Computed values

With MACE-MPA-0 (machine-learned potential), we obtain for neodymium hexaboride (space group #221) a GH of 90.64 GPa, a polycrystalline Young's modulus (Hill) of 236.2 GPa, an elastic stiffness coefficient c11 of 404.2 GPa, an elastic stiffness coefficient c12 of 97.89 GPa and an elastic stiffness coefficient c44 of 62.89 GPa. When it is measured, the C11 is 469 GPa (single crystal, 200 K, ultrasonic), the C12 is 73 GPa (single crystal, 200 K, ultrasonic) and the C44 is 59 GPa (single crystal, 200 K, ultrasonic).
Calculations on Ca1 O6 Sc2 Ti1 (space group #146) with SevenNet-l3i5 (machine-learned potential) yield a GH of 66.89 GPa, a polycrystalline Young's modulus (Hill) of 175.4 GPa, an elastic stiffness coefficient c11 of 272.6 GPa, an elastic stiffness coefficient c12 of 134.3 GPa, an elastic stiffness coefficient c13 of 93.15 GPa and an elastic stiffness coefficient c33 of 224.0 GPa.
With DFT (PBEsol), we obtain for WMo3N4 (space group Fmm2) (+1.6% uniaxial strain along [010]) an atomic volume of 10.1 A^3/atom.
Calculations on Cu6P3As (space group R-3m) with DFT (PBEsol) yield an atomic volume of 15.5 A^3/atom.